Computed values

Q: What does r²SCAN shifted to the HSE06 gap give for GdRhTe in F-43m?
A: The direct absorption at 589 nm is 22 per μm and the efficiency of an ideal solar cell 0.5 μm thick by direct absorption is 20.4 %.

Q: What does r²SCAN shifted to the HSE06 gap give for Ba2PuTaO6 in Fm-3m?
A: The direct absorption at 589 nm is 9.4 per μm and the efficiency of an ideal solar cell 0.5 μm thick by direct absorption is 22.1 %.